{"formula": "triclinic La3AlCrSe7", "sg": "P1", "xc": "r²SCAN+rVV10", "electron mass (at 16° from the normal to the bc plane) [m_e]": 2.8, "electron mass (at 15° from the normal to the ac plane) [m_e]": 4.5, "electron mass (at 10° from c) [m_e]": 6.4}
{"formula": "tetragonal Ba2Ag4Au3In", "sg": "P-4m2", "xc": "r2SCAN meta-GGA", "absorption of a small sphere in water (400 to 700 nm) [μm²/μm³]": 35, "absorption of a small sphere in water (700 to 1350 nm) [μm²/μm³]": 4.7}
{"formula": "orthorhombic Na3(CO3)2", "sg": "Pnnm", "xc": "r2SCAN meta-GGA", "volume [Å³ per atom]": 12.2}
{"formula": "orthorhombic Y(TeO3)Cl", "sg": "Pnma", "xc": "r2SCAN meta-GGA", "energy above hull [meV/atom]": 0.0, "cohesive energy [eV/atom]": 5.04, "density [g/cm³]": 4.24, "formation energy with spin-orbit coupling [eV/atom]": -2.333}
{"formula": "BaHfF6", "sg": "Fm-3m", "xc": "r²SCAN + spin-orbit coupling", "valence split off energy [eV]": 0.031, "valence spin splitting [meV]": 0.00, "valence spin splitting coefficient α [eV Å]": 0.00, "conduction spin splitting [meV]": 0.00, "conduction spin splitting coefficient α [eV Å]": 0.00}
{"formula": "rhombohedral LaMg2Pd4Al", "sg": "R-3m", "xc": "r2SCAN meta-GGA", "elastic constant (C11) [GPa]": 138, "elastic constant (C12) [GPa]": 76.7, "elastic constant (C13) [GPa]": 69.3, "elastic constant (C33) [GPa]": 107, "elastic constant (C44) [GPa]": 19.8, "elastic constant (C14) [GPa]": -4.3}
{"formula": "triclinic cadmium arsenate (Cd3(AsO4)2)", "sg": "P-1", "xc": "r2SCAN meta-GGA", "energy above hull [meV/atom]": 10, "cohesive energy [eV/atom]": 3.86, "density [g/cm³]": 5.85}
{"formula": "tetragonal Hf4CoNi", "sg": "I422", "xc": "r2SCAN meta-GGA", "volume [Å³ per atom]": 17.9}
{"formula": "tetragonal CaZr2Ir3", "sg": "P4/mmm", "case": "193Ir Mössbauer spectroscopy", "xc": "r2SCAN meta-GGA", "mean isomer shift against Ir metal [mm/s]": 1.33}
{"formula": "orthorhombic Ca3NiP4", "sg": "Immm", "xc": "r2SCAN meta-GGA", "volume [Å³ per atom]": 20.8}
{"formula": "LaPdAl", "sg": "Pnma", "xc": "r2SCAN meta-GGA", "reflectance (450 nm) [%]": 52, "reflectance (550 nm) [%]": 54, "reflectance (633 nm) [%]": 55, "reflectance (650 nm) [%]": 56}
{"formula": "orthorhombic La2Rh2Ga", "sg": "Cmce", "xc": "r2SCAN meta-GGA", "unscreened plasma energy of free electrons [eV]": 3.18, "least unscreened plasma energy over polarisations [eV]": 2.72, "lowest plasmon [eV]": 12.04, "sunlight absorbed by an opaque piece [%]": 44, "daylight through a 10 nm film [%]": 22, "width of hyperbolic range [eV]": 0.00}
{"formula": "orthorhombic NaLaGa4S8", "sg": "Fddd", "xc": "r²SCAN + spin-orbit coupling", "valence spin splitting [meV]": 0.00, "valence spin splitting coefficient α [eV Å]": 0.00, "conduction spin splitting [meV]": 0.00, "conduction spin splitting coefficient α [eV Å]": 0.00}
{"formula": "rhombohedral LiAg2RhBr6", "sg": "R3", "xc": "HSE06 hybrid DFT", "calculated least direct gap [eV]": 2.33, "calculated band gap with spin-orbit coupling [eV]": 2.26}
{"formula": "LiCa2CuN2", "sg": "P42/mnm", "xc": "r2SCAN meta-GGA", "elastic constant (C11) [GPa]": 144, "elastic constant (C12) [GPa]": 80.9, "elastic constant (C13) [GPa]": 40.3, "elastic constant (C33) [GPa]": 137, "elastic constant (C44) [GPa]": 37.1, "elastic constant (C66) [GPa]": 77.1}
{"formula": "tetragonal Ti4Nb3Al9", "sg": "P4/mmm", "xc": "r2SCAN meta-GGA", "interband ε2 (0.5 eV)": 100, "interband ε2 (0.75 eV)": 64, "interband ε2 (1 eV)": 40, "interband ε2 (1.25 eV)": 27, "interband ε2 (1.5 eV)": 25, "interband ε2 (2 eV)": 19}
{"formula": "rhombohedral Hf3MoC4", "sg": "R-3m", "xc": "r2SCAN meta-GGA", "mean Bader basin volume (Hf) [Å³]": 10.8, "mean Bader basin volume (Mo) [Å³]": 11.8, "mean Bader basin volume (C) [Å³]": 12.7}
{"formula": "hexagonal Ti3Pt3Al2", "sg": "P6_3/mcm", "xc": "r2SCAN meta-GGA", "colour CIELAB (L*)": 79, "colour CIELAB (a*)": 0.00, "colour CIELAB (b*)": 1, "colour CIELAB (C*)": 1}
{"formula": "triclinic NaTm(SeO4)2", "sg": "P-1", "xc": "r2SCAN meta-GGA", "bulk modulus [GPa]": 71}
{"formula": "rhombohedral Rb3BiPu3S8", "sg": "R-3m", "xc": "r²SCAN+rVV10", "volume [Å³ per atom]": 29.6}
{"formula": "tetragonal Hf3ZrMn2", "sg": "P4/mmm", "xc": "r2SCAN meta-GGA", "width of hyperbolic range [eV]": 0.00, "mean interband ε2 from 800 to 2500 nm": 48}
{"formula": "hexagonal Zr10Bi3Sb3", "sg": "P-62m", "xc": "r2SCAN meta-GGA", "electrons per atom (filled shells, Zr 4d)": 3.2, "band centre from the Fermi level (filled shells, Zr 4d) [eV]": -1.94, "electrons per atom (filled shells, Bi 6s)": 1.6, "band centre from the Fermi level (filled shells, Bi 6s) [eV]": -12.09, "electrons per atom (filled shells, Bi 6p)": 3.5, "band centre from the Fermi level (filled shells, Bi 6p) [eV]": -3.78}
{"formula": "tetragonal ScPd6Au", "sg": "P4/mmm", "xc": "r2SCAN meta-GGA", "mean interband ε2 from 800 to 2500 nm": 38}
{"formula": "Li4Tb3DyTe8", "sg": "R-3m", "xc": "r²SCAN+rVV10", "mean electron mass [electron masses]": 0.40}